DFT results

crystal, case, functional, remark, exit angle of the reflected Ar (from the normal) [degrees], scattering angle of the reflected Ar (from its incident direction) [degrees]
rearranged form of amorphous SiO2 with F, "one impact of a neutral 25 eV Ar atom, incident along the normal, aimed at a point 0.1 Å from the middle of the widest gap between the top atoms, on a line that passes 1.84 Å from F 0.5 Å below the top and 1.56 Å from O 1.2 Å below the top, slab at 0 K", r²SCAN molecular dynamics, "not checked against measurements; one trajectory, not a mean; a learned potential made the glass", 37, 143